Compound  Space group  Case  Functional  Remark  Result
MoFeNi14  No. 123  neutral Ni vacancy (V_Ni) (site 5 of 5), 32-atom cell  r2SCAN  -  density of states within about 0.4 eV of the Fermi energy 0.986 states/eV per atom; spin polarization ratio near the Fermi energy -54.28 %; total spin moment ms of the cell 21.61 Bohr magnetons; max. atomic spin moment ms 3.328 Bohr magnetons
Al8PNAs2Bi2Sb2  No. 6  -  optPBE-vdW  doubtful: it includes the strain energy of another functional's geometry  formation enthalpy -0.2 eV per atom
Ba2LiCuAs2  Amm2  -  TASK  -  calculated Eg 1.0 eV
ordered Hf0.5Ti0.5Ge2  No. 38  -  vdW-DF2  -  density of states within about 0.2 eV of the Fermi energy 0.319 states/eV per atom
(001)-oriented LuMoO4Cl surface  No. 2  13.0 Å film  LDA  -  E_vac − E_VBM 8.2 eV
LiFeO3  No. 1  neutral Fe vacancy (V_Fe) (site 2 of 2), 30-atom cell  r2SCAN  not the ground state; doubtful: the run may have ended in a false, metastable or unconverged electronic or spin state  calculated widest band gap in the vicinity of the Fermi level 0.429 eV; calculated ε(lowest unoccupied) − ε(highest occupied) 0.307 eV
ordered CaCuP0.5As0.5  No. 187  -  PBEsol+D3  -  density of states within about 0.4 eV of the Fermi energy 0.226 states/eV per atom
HfPtPd2  P4/mmm  -  PBEsol  -  cell volume per atom 16 A^3/atom
(100)-oriented BaAg2AlSe4 surface  No. 23  10.4 Å film  HSE06  -  calculated Eg 0.0 eV
(110)-oriented LaPt3Al2 surface  No. 63  6.3 Å film  rev-vdW-DF2  doubtful: it includes the strain energy of another functional's geometry  surface energy γ 1.7 J/m2
Zr2TiGa2  P4/mbm  (101) surface, 6.6 Å film  PBEsol  -  work function Φ 3.8 eV
Pd2Ni2AgIn5  P3m1  (11-20) surface, 8.8 Å film  MACE-MPA-0 (machine-learned potential)  -  surface energy γ 0.8 J/m2